According to scalar-relativistic MP2, the F–Ru pair (neutral atoms, isolated) (lowest electronic state found, relative to the separate atoms) (remark: not checked against measurements) has an interaction energy at a separation of 0.3 Å of 3035.5 eV, an interaction energy at a separation of 0.35 Å of 2066.4 eV, an interaction energy at a separation of 0.4 Å of 1465.7 eV, an interaction energy at a separation of 0.45 Å of 1070.8 eV, an interaction energy at a separation of 0.5 Å of 790.2 eV and an interaction energy at a separation of 0.6 Å of 425.3 eV.
According to r²SCAN + T-matrix and Boltzmann transport, Au on Ga's site in ZnInGaO4 (space group R3m) (ordered model, neutral, 1e20 defects/cm³, averaged over directions) (remark: this method missed its lab check; the real, disordered material conducts heat much less well; probably a little high, from the phonon mesh) has a lattice thermal conductivity suppression (1 − κL/κL,0) at 300 K of 30 % and a defect-induced thermal resistivity at 300 K of 18 m K/kW.
According to optB88-vdW//rev-vdW-DF2, the reaction SiI3* → SiI2* + I* on Si-terminated CoSi2(111) (remark: not checked against measurements) has a ΔrE for separately adsorbed species of -0.38 eV.
According to RPBE-D3//r²SCAN+rVV10, C2H4 on the fully Si–CH3 terminated Si(111) surface (coverage 0.87 per nm², reacted: C3H7 (with CH3 from the surface, on Si)) (remark: not checked against measurements; other products may be lower) has a reactive adsorption energy E_ads vs. gas-phase adsorbate (more negative = stronger binding) of -0.75 eV.
According to RPBE, Al in the Σ5 (001) twist grain boundary of FCC Ir (one solute atom per 0.74 nm²) (remark: only its sign in r2SCAN was checked against measurements) has a solute-induced change in the work of separation per solute atom in the Rice-Wang model, solute staying where cleavage leaves it (negative = embrittling) of -0.02 eV.
According to r²SCAN+rVV10, the band of the torsion of OH bonded to Hf (mixed with the Hf-O stretch of OH bonded to Hf; one mode per cell) at the reacting site before the step OH* + aniline → NHPh* + H2O on hydroxylated (-111) surface of monoclinic HfO2 with 2.3 terminal OH/nm² and 2.3 bridging OH/nm² (1.3 nm² cell) has a relative contribution of the named vibration to the band of 64 %.
According to r²SCAN+rVV10, the reaction Si-CH3 + HCl → Si-Cl + CH4 of one molecule with one Si-CH3 bond in hydrogenated amorphous silicon carbonitride (SiCN:H) with 39% H (modelled as Si36N22C28H54) (at one 1.86 Å bond picked as typical, with the attacked Si bonded to 2 N and 2 C, and the leaving C to 3 H and 1 Si at angles of 110°, 110° and 113° to the bond) (remark: barely checked against measurements; the glass is a bond-switching model; probably about 0.2 eV too low, to judge by coupled cluster on molecules; the highest of 2 saddles; a higher saddle may lie on the way) has an energy of the transition state with respect to the separated reactants (free molecule and glass) of 1.15 eV and an activation barrier ΔE‡ referenced to the molecule's most stable precursor state at the bond of 1.38 eV.
At the r²SCAN level, chlorine at a Σ = 17 (410)[001] symmetrical tilt boundary in an fcc copper bicrystal (one solute atom per 0.79 nm²) (remark: this method missed its lab check) shows a lowest segregation energy, referenced to a substitutional site in bulk Cu (negative values favour segregation) of -1.29 eV.
According to r²SCAN-D4//ωB97X-D3(BJ), Cl atom loss from gaseous SiCl2(NCO) to form SiCl(NCO) (remark: not checked against measurements) has a bond dissociation energy at 0 K of 3.18 eV.
According to PBEsol, Y-doped layered hexagonal AlN (16.7% of cation sites, layers held flat) (clamped to the wurtzite phase's (0001) plane at +2% biaxial strain, one quasi-random Al40Y8N48 cell) (remark: not checked against measurements) has a lattice parameter a of 3.295 angstrom and a c lattice parameter of 4.513 angstrom.
According to r²SCAN+rVV10, the reaction O-H* + Ru(chd)(CO)3 → O-Ru(CO)3(chd·H)* (Ru(chd)(CO)3 = tricarbonyl(1,3-cyclohexadiene)ruthenium) on SiOCH model surface of methylated a-SiO2 (2.8 Si-CH3/nm², 1.4 OH/nm²) (1.45 nm² cell) (remark: one patch of a glass that a learned potential made; the slab may have a lower form) has a Bader atomic charge of the O atom taking part in the reaction, at the transition state of -1.53 e, a Bader atomic charge of the H atom taking part in the reaction, at the transition state of 0.17 e, a Bader atomic charge of the Ru atom taking part in the reaction, at the transition state of 0.97 e and a Bader atomic charge of the C atom taking part in the reaction, at the transition state of -0.12 e.
According to rev-vdW-DF2, a two-quintuple-layer α-In2Se3 slab with stacking sequence AbBcA-BaCcB and both tetrahedral sides turned away from the van der Waals gap (sites lettered from the bottom, anions in capitals) (remark: not checked against measurements; a layer's own planes slip at some shifts, so it may keep its form only by symmetry) has a calculated band gap of 0.5 eV.